Computed values

HSE06 run on V_Si near the interface in SiO2/4H-SiC model 3, with SiO2 on both polar faces, 3.2 Å into the 4H-SiC from interface 1, the Si face, (0001), of 4H-SiC against SiO2, at a site bonded to 4 C (remark: one site in one model; the defect moves or rebonds away from this site; a broken-symmetry spin state) finished: total spin moment in charge state 0 = 0.00 Bohr magnetons, d(C–C), shortest across the vacancy in the 0 charge state = 1.55 Å, largest Hirshfeld atomic magnetic moment, on C, in charge state 0 = -0.47 Bohr magnetons
HSE06 run on S substituted for the threefold-coordinated N of a dangling bond backed by three Ga, near the interface of SiO2 with the polar faces of GaN, 1.1 Å into the GaN from interface 2, the N face, (000-1), of GaN against SiO2 (remark: one site in one model) finished: total spin moment in charge state 0 = 0.00 Bohr magnetons, shortest bond length of the S atom, to Ga, charge state 0 = 2.219 Å, Q(S) from IAO analysis, charge state 0 = -0.12 e